{"formula": "the reaction AlH3(N(CH3)3)* → AlH3* + N(CH3)3* on Al/Co-terminated CoAl(110)", "xc": "r2SCAN+rVV10//rev-vdW-DF2", "remark": "this method puts whole depositions too far uphill; the slab's lower magnetic state isn't used", "reaction energy E_rxn, non-interacting separate adsorbates [eV]": 0.37}
{"formula": "AlN(0001), with NH2 on three in four of the top Al atoms and NH3 on the rest", "case": "reaction N-H* + Ru(C6H6)(chd) → N-Ru(C6H6)(chd·H)* (Ru(C6H6)(chd) = (benzene)(1,3-cyclohexadiene)ruthenium), 1.00 nm² cell", "xc": "rev-vdW-DF2//r2SCAN+rVV10", "remark": "not checked against measurements; includes a surface proton's move; the polar slab has an unscreened field", "ΔE_r for forming the adsorbed products from the non-interacting reactants, with the surface annealed [eV]": 0.86}
{"formula": "Ge(111), with one Cl on each top Ge atom", "case": "etch step (*Ge)3GeCl + NH3(g) → (*Ge)3Ge(NH2) + HCl(g) (NH3 replacing Cl), 1.25 nm² cell", "xc": "r2SCAN+rVV10", "remark": "not checked against measurements; other bonds change too", "E(separated products) − E(separated reactants) [eV]": 0.60, "ΔE_rxn from isolated reactants to adsorbed products (before desorption) [eV]": 0.31, "desorption energy of the gas-phase product [eV]": 0.29}
{"formula": "clean (100) surface of TiN", "case": "reaction ZrCl4 → ZrCl3* + Cl*, 1.16 nm² surface unit cell", "xc": "rev-vdW-DF2//r2SCAN+rVV10", "remark": "not checked against measurements", "reaction energy from the separated reactants to the adsorbed products [eV]": -2.03}
{"formula": "decomposition of surface-bound Al(CH₃)ClF to surface-bound AlClF and CH₃ on aluminum-terminated Al₃Ta(110)", "xc": "r2SCAN+rVV10//rev-vdW-DF2", "remark": "this method puts whole depositions too far uphill", "reaction energy E_rxn, non-interacting separate adsorbates [eV]": 0.83}
{"formula": "bond cleavage in HCOOH* yielding CHOH* and O* on the (0001) facet of Ru after preadsorption of 1.9 C5H4Et per nm²", "case": "1.59 nm² surface supercell", "xc": "RPBE//rev-vdW-DF2", "remark": "not checked against measurements; an adsorbed state may be short-lived", "reaction energy E_rxn, non-interacting separate adsorbates [eV]": 0.29}
{"formula": "reaction CO* → C* + O* on Al/Ni-terminated NiAl(110) precovered with 8.5 CO per nm²", "case": "0.94 nm² surface supercell", "xc": "optB88-vdW//rev-vdW-DF2", "remark": "not checked against measurements; the surface itself rearranges", "reaction energy E_rxn, non-interacting separate adsorbates [eV]": -0.26}
{"formula": "cyclo[C(CH₂CH₃)(SiI)CHCHCHCH]* decomposition to (EtCp)* and SiI* over Ni-terminated δ-Ni₂Si(100) (indexed with b < a < c)", "xc": "RPBE//rev-vdW-DF2", "remark": "not checked against measurements; a bond is so stretched that an adsorbate may be little more than its pieces", "reaction energy E_rxn, non-interacting separate adsorbates [eV]": -0.42}
{"formula": "the reaction CH3* → CH2* + H* on N-terminated ε-TaN(10-11)", "xc": "rev-vdW-DF2", "remark": "not checked against measurements", "reaction energy E_rxn, non-interacting separate adsorbates [eV]": -0.65}
{"formula": "I loss from adsorbed SiI₂N(C(CH₃)(NCH(CH₃)₂))(CH(CH₃)₂) to give SiIN(C(CH₃)(NCH(CH₃)₂))(CH(CH₃)₂)* and I* on the Si termination of CoSi₂(111)", "xc": "r2SCAN+rVV10//rev-vdW-DF2", "remark": "not checked against measurements", "reaction energy E_rxn, non-interacting separate adsorbates [eV]": -0.78}
{"formula": "*MoOF₂ → *MoF₂ + *O over Mo(110)", "xc": "optB88-vdW//rev-vdW-DF2", "remark": "this method puts whole depositions too far uphill", "reaction energy E_rxn, non-interacting separate adsorbates [eV]": -0.73}
{"formula": "amorphous SiO2 with 4.1 OH per nm²", "case": "reaction Ru(tmm)(CO)3 → Ru(tmm)(CO)2* + CO (Ru(tmm)(CO)3 = tricarbonyl(trimethylenemethane)ruthenium) at a full inhibitor layer of methanesulfonic acid (bound by MeSO3H + OH* → CH3SO3* + H2O; 3.4 per nm²), less one molecule per cell,, 1.45 nm² cell", "xc": "r2SCAN+rVV10", "remark": "not checked against measurements; a product has no bond to the surface, and might desorb; one patch of a glass that a learned potential made; the slab has a lower form", "reaction energy from the separated reactants to the adsorbed products [eV]": 1.05, "ΔE, separated reactants → separated products [eV]": 1.31}
{"formula": "amorphous Si₃N₄ film surface with NH₂ and NH site densities of 4.3 and 4.3 nm⁻², respectively", "case": "reaction N-H* + Hf(NEtMe)4 → N-Hf(NEtMe)3* + HNEtMe (Hf(NEtMe)4 = tetrakis(ethylmethylamido)hafnium) at a full inhibitor layer of acetylacetone (enol) (bound by Hacac + NH2* → C5H7O2* + NH3; 3.4 per nm²), less one molecule per cell,, 1.16 nm² surface unit cell", "xc": "HSE06-D3(BJ)//r2SCAN+rVV10", "remark": "not checked against measurements; its edge-sharing tetrahedra may be unusually reactive; one patch of a glass that a learned potential made; the slab has a lower form", "reaction energy from the separated reactants to the adsorbed products [eV]": 1.70, "ΔE, separated reactants → separated products [eV]": 1.19}
{"formula": "Rh(111): cyclo[CH₂CH₂CH₂CHCH]* → cyclo[CH₂CH₂CHCHCH]* + H*", "xc": "RPBE//rev-vdW-DF2", "remark": "not checked against measurements", "reaction energy E_rxn, non-interacting separate adsorbates [eV]": -0.02}
{"formula": "amorphous Al₂O₃ film surface with an areal OH density of 7.2/nm²", "case": "reaction O-H* + Mo(NtBu)2(NMe2)2 → O-Mo(NtBu)2(NMe2)* + HNMe2 (Mo(NtBu)2(NMe2)2 = bis(tert-butylimido)bis(dimethylamido)molybdenum) at a full inhibitor layer of bis(dimethylamino)dimethylsilane (bound by SiMe2(NMe2)2 + H* → SiC4H12N* + C2H7N; 1.8 per nm²), 1.11 nm² surface unit cell", "xc": "optB88-vdW//r2SCAN+rVV10", "remark": "not checked against measurements; one patch of a glass that a learned potential made; the slab has a lower form", "reaction energy from the separated reactants to the adsorbed products [eV]": -0.31}
{"formula": "bare anatase TiO2(101)", "case": "etch step *TiCl + HCl(g) → *TiCl-Cl + H (on 1 O) (HCl splitting its H-Cl bond; once the site has reacted with 1 HCl), 1.16 nm² cell", "xc": "HSE06-D3(BJ)//r2SCAN+rVV10", "remark": "not checked against measurements; other bonds change too; the product isn't quite the equation's", "E(product) − E(separated reactants) [eV]": -1.11}
{"formula": "otherwise H-covered Si(111)", "case": "reaction Br* + H* → HBr(g) (recombinative desorption) at two neighbouring top atoms (Si-Br and Ge-H), 1.15 nm² cell", "xc": "RPBE//r2SCAN+rVV10", "remark": "not checked against measurements; a state with two lone dangling bonds may have a lower, spin-polarized form", "energy of reaction to the separated products [eV]": 2.50, "reaction energy, final state = products on the surface before desorption [eV]": 2.36, "desorption energy of the gaseous product [eV]": 0.13}
{"formula": "bare (110) face of tungsten", "case": "reaction MoCl5 → MoCl4* + Cl* at a full inhibitor layer of diethyl sulfide (bound by Et2S → C2H5S* + C2H5*; 2.7 per nm²), less one molecule per cell,, 1.48 nm² surface unit cell", "xc": "r2SCAN+rVV10", "remark": "not checked against measurements; the inhibitors move aside, over an unknown barrier", "reaction energy from the separated reactants to the adsorbed products [eV]": -5.61}
{"formula": "reaction Sc(Me-amd)2* → Sc(CH3NC(CH3)NCH2)(Me-amd)* + H* on Al/Sc-terminated Al3Sc(111)", "case": "Me-amd: N,N'-dimethylacetamidinate", "xc": "RPBE//rev-vdW-DF2", "remark": "this method puts whole depositions too far uphill", "reaction energy E_rxn, non-interacting separate adsorbates [eV]": 0.13}
{"formula": "reaction tmeda* + O* → CH3N(CH3)CH2CHN(CH3)CH3* + OH* on Co(0001)", "case": "tmeda: tetramethylethylenediamine", "xc": "r2SCAN+rVV10//rev-vdW-DF2", "remark": "not checked against measurements", "reaction energy E_rxn, non-interacting separate adsorbates [eV]": -0.15}
{"formula": "the reaction COH* → OH* + C* on Ni/Si-terminated NiSi(111)", "xc": "r2SCAN+rVV10//rev-vdW-DF2", "remark": "not checked against measurements; the surface itself rearranges", "reaction energy E_rxn, non-interacting separate adsorbates [eV]": -1.80}
{"formula": "transformation of surface-bound Mo(NH₃)Cl₃ into surface-bound Mo(HCl)(NH₂)Cl₂ on the Mo/N-terminated (001) facet of β-phase Mo₂N", "xc": "r2SCAN+rVV10//rev-vdW-DF2", "remark": "this method puts whole depositions too far uphill", "reaction energy E_rxn, non-interacting separate adsorbates [eV]": 1.38}
{"formula": "reaction Pt(acac)2* → Pt(acac)* + acac* on Si-terminated PtSi(011) (axes b < a < c)", "case": "acac: acetylacetonate", "xc": "r2SCAN+rVV10//rev-vdW-DF2", "remark": "this method puts whole depositions too far uphill", "reaction energy E_rxn, non-interacting separate adsorbates [eV]": -3.70}
{"formula": "amorphous WO3 with 4.1 OH per nm² (a model of tungsten's native oxide)", "case": "reaction butanal → C4H7O* + H* (by C-H scission), 1.46 nm² cell", "xc": "optB88-vdW//r2SCAN+rVV10", "remark": "not checked against measurements; one patch of a glass that a learned potential made", "reaction energy from the separated reactants to the adsorbed products [eV]": -0.19}